{"compound": "the aqueous reaction H2O2 + SiH(OH)(GeH3)2 → H2O + Si(OH)2(GeH3)2", "system": "undissociated molecules at 1 mol/L in pure water, no explicit solvent", "method": "LC-ωPBE-D3(BJ)/SMD//B3LYP-D4", "remark": "checked against only a few measurements", "ΔG of reaction (25 °C) [kJ mol⁻¹]": -433.8}